{"formula": "MgZnSn4O10", "sg": "Amm2", "xc": "GGA-PBE", "average volume per atom [Å³/atom]": 13.5}
{"formula": "ZnMgSeTe", "sg": "P3m1, trigonal", "xc": "RPBE", "hole conductivity effective mass (directional harmonic mean) [m0]": 0.380}
{"formula": "ZnSiO3 (zinc metasilicate)", "sg": "Cm, monoclinic", "experimental value": "ZnSiO3 (phase not stated): formation enthalpy -294.6 kcal/mol (298 K)", "xc": "GGA-PBE", "heat of formation [eV/atom]": -1.95}
{"formula": "SrCaRu2O6", "sg": "Amm2, orthorhombic", "xc": "MACE-MPA-0 (machine-learned potential)", "average volume per atom [Å³/atom]": 12.1}
{"formula": "AgCuSn", "sg": "I4mm, tetragonal", "xc": "PET-OMAD-S (machine-learned potential)", "lowest zone-center optical phonon frequency (negative if imaginary) [cm^-1]": 92.72}
{"formula": "Hf2ZrTiO8", "sg": "Pm, monoclinic", "case": "+1.5% isotropic strain within the (010) plane", "xc": "GGA-PBEsol", "remark": "doubtful", "hole conductivity effective mass (directional harmonic mean) [m0]": 1.240}
{"formula": "CdHgSeTe", "sg": "R3m, rhombohedral", "xc": "HSE06+D3(BJ)", "computed Eg (direct) [eV]": 0.287}
{"formula": "Ta2TiCN2", "sg": "Cm, monoclinic", "xc": "GGA-PBE", "heat of formation [eV/atom]": -0.92}
{"formula": "Ba2ZrTiO6", "sg": "Fm-3m, cubic", "case": "-1.6% isotropic strain within the (110) plane", "xc": "GGA-PBEsol", "elastic strain energy [meV atom⁻¹]": 8.134, "⟨σ∥⟩ (tension positive) [GPa]": -5.911}
{"formula": "tetragonal BTO", "case": "+1.6% isotropic strain within the (100) plane", "experimental value": "unstrained BaTiO3 (perovskite, P4mm): density 6.02 g/cm³; unstrained BaTiO3 (tetragonal perovskite, P4mm): a = 3.992, c = 4.036 Å (298 K)", "xc": "GGA-PBEsol", "c-axis length [angstrom]": 4.109, "calculated density [g/cc]": 5.992, "average distance from each atom to its closest neighbor [angstrom]": 2.080, "shortest Ba–X distance (X in the first shell) [angstrom]": 2.774, "distance from barium to the furthest atom in its first coordination sphere [angstrom]": 2.959, "out-of-plane strain normal to (100) [%]": -1.051}
{"formula": "InGaSe2", "case": "sheet, +1.5% biaxial strain in its plane", "xc": "rev-vdW-DF2", "remark": "doubtful", "ionisation energy [eV]": 6.08}
{"formula": "GaAlO3", "sg": "R3c, rhombohedral", "case": "+1.6% isotropic strain within the (0001) plane", "xc": "GGA-PBE", "average electron effective mass [m0]": 0.30}